First-principles data

- rock-salt ZrC: DFT (PBE) bulk modulus 223 GPa; vs experiment: bulk modulus 206 GPa (298 K)
- InS (P6$_3$/mmc, hexagonal), at 2 gigapascals: PBE+D3(BJ) bulk modulus 44 GPa
- Cu$_2$AlCo (P4mm, tetragonal): MACE-MPA-0 (machine-learned potential) bulk modulus 152 GPa
- In$_6$PAs$_5$ (P3m1, trigonal): DFT (PBEsol) bulk modulus 57 GPa
- RhAl2 (P4/mmm): DFT (PBEsol) bulk modulus 138 GPa
- Li$_4$PCl (R$\bar{3}$m, rhombohedral): DFT (PBEsol) bulk modulus 24 GPa
- Sn$_3$Hf$_3$N$_8$ (R3, rhombohedral): PET-OMat-S (machine-learned potential) bulk modulus 126 GPa
- Ti5WC3 (Cm): PET-MAD-S 1.6 (machine-learned potential) bulk modulus 169 GPa
- Hg$_2$STe (P3m1, trigonal): Stillinger-Weber (force field) bulk modulus 50 GPa
- GaInSTe (Pm, monoclinic): MACE-MPA-0 (machine-learned potential) bulk modulus 23 GPa
- 3R-WS$_2$ (R3m, rhombohedral): GFN1-xTB (tight binding) bulk modulus 62 GPa; vs experiment: WS2 (P63/mmc): bulk modulus 61 GPa
- Ti$_2$WHf$_3$N$_6$ (C2/m, monoclinic): PET-OMAD-S (machine-learned potential) bulk modulus 282 GPa